At the GGA-PBEsol level, δ′-dititanium nitride shows a near-Fermi-level density of states (DOS, window half-width ≈ 0.2 eV) of 0.411 states/eV per atom.

According to rSCAN, a (110)-oriented film of elemental tantalum (about 14 Å thick, with Au for the outermost Ta) has a near-Fermi-level density of states (DOS, window half-width ≈ 0.2 eV) of 0.943 states/eV per atom.

According to GGA-PBEsol, a (100)-oriented film of ordered W0.5Mo0.5Si2 (about 8 Å thick ({001} on the underlying tetragonal axes), with Ge for the outermost Si) has a near-Fermi-level density of states (DOS, window half-width ≈ 0.2 eV) of 0.532 states/eV per atom.

At the GGA-PBE level, the (11-20) face of ordered Hf0.5Zr0.5 [P-6m2] (7.9 Å film) (remark: doubtful) shows a near-Fermi-level density of states (DOS, window half-width ≈ 0.2 eV) of 0.895 states/eV per atom.

At the DFT-LDA level, hcp Ni [P63/mmc] shows a near-Fermi-level density of states (DOS, window half-width ≈ 0.2 eV) of 2.107 states/eV per atom, a spin polarization near the Fermi level of -82.58 % and a largest atomic spin magnetic moment of 0.630 Bohr magnetons. As measured, Ni (fcc, Fm-3m) has an ordered moment of 0.6 μB (for Ni, 0 K, neutron diffraction).

According to GGA-PBEsol, Th3Si2 [P4/mbm] has a near-Fermi-level density of states (DOS, window half-width ≈ 0.2 eV) of 0.810 states/eV per atom.

According to GGA-PBE, the (010) face of titanium monosilicide [Cmmm] (12.5 Å film) has a near-Fermi-level density of states (DOS, window half-width ≈ 0.2 eV) of 0.686 states/eV per atom.

At the GGA-PBE level, the (101) surface of Ir2Cu [I4/mcm] (7.1 Å film) shows a near-Fermi-level density of states (DOS, window half-width ≈ 0.2 eV) of 1.092 states/eV per atom.